Calculated properties

Formula, Symmetry, System, Method, Remark, Result, measured
Al6Cu3Sr2, -, "(10-10)-oriented film, about 13 Å thick (on the ordered crystal's own axes), with Ni for the outermost Cu", MGGAC, -, density of states within about 0.2 eV of the Fermi level 0.407 states/eV per atom, -
PrFe2Si2, I4/mmm, "(101) surface, 3.6 Å film", DFT-PBEsol, -, work function 4.63 eV, -
(11-20) Ga2Cu2ScCa surface, "P-3m1, No. 164", 4.3 Å film, DFT-r2SCAN, -, surface energy 1.38 J/m2, -
InGa5TeSe5, -, "neutral In-on-Ga antisite (site 1 of 5) in a sheet, 36-atom cell", DFT-r2SCAN, doubtful, ionization energy 5.76 eV, -
chalcopyrite ZnSiP2, I-42d, "Se substituting for Si, 1 in 8", DFT-r2SCAN, -, substitution energy 3.19 eV, -
CaPd2In7, I4/mmm, "(100) surface, 4.6 Å film", DFT-r2SCAN, -, surface energy 0.78 J/m2, -
Rb3KAg2Sb2, Pm, "Ge substituting for Sb (site 2 of 2), 1 in 8", TASK, doubtful, theoretical widest gap near the Fermi level 1.090 eV, -
(010) Al3Au2RhZrHf2 surface, "Amm2, No. 38", 11.6 Å film, DFT-HSE06, -, theoretical band gap 0.00 eV, -
TaNi2Al3, P4/mmm, -, DFT (LDA), doubtful: it includes the strain energy of another functional's geometry, energy of formation -0.56 eV/atom, -
antifluorite Mg2C, -, -, SG4, -, bulk modulus 96 GPa, bulk modulus = 87 GPa (cubic)
V3Sc2O8, "C2/m, No. 12", -, DFT-r2SCAN, -, net moment 0.38 μB/atom, -
Cu2Sr3O5, "Immm, No. 71", -, DFT-r2SCAN, -, volume 13.9 Å³/atom, -